Simulation summary

Q: What does r²SCAN+U give for La2ZnNiO6 [R-3]?
A: The formation energy per atom is -2.55 eV/atom.

Task: estimate the r2SCAN result for Ti4NbN4 [I4/m].
Answer: formation energy per atom -1.72 eV/atom

Task: estimate the r2SCAN result for Ca3Ga2P4 [C2/c].
Answer: formation energy per atom -1.05 eV/atom

Q: What does r²SCAN+U give for Ag3FeV2O8 [C2/c]?
A: The formation energy per atom is -1.58 eV/atom.

Q: What does r²SCAN+rVV10 give for La5SbTe3I [I4mm]?
A: The formation energy per atom is -1.66 eV/atom.

Q: What does r2SCAN give for Sc5Ir4Si10 [P4/mbm]?
A: The formation energy per atom is -0.90 eV/atom.

Q: What does r2SCAN give for Cr4SiS8 [F-43m]?
A: The formation energy per atom is -0.94 eV/atom.

Q: What does HSE06 give for Ag2HgO2 [P43212]?
A: The formation energy per atom is -0.14 eV/atom.

Task: estimate the r2SCAN result for Sc4ZrN4 [I4/m].
Answer: formation energy per atom -1.89 eV/atom

Task: estimate the r2SCAN result for Pt5InP [P4/mmm].
Answer: formation energy per atom -0.51 eV/atom

Task: estimate the r²SCANh result for M'-LuTaO4 (no spin).
Answer: formation energy per atom -3.55 eV/atom

Task: estimate the LDA result for SrN2 [I4/mmm].
Answer: formation energy per atom -0.85 eV/atom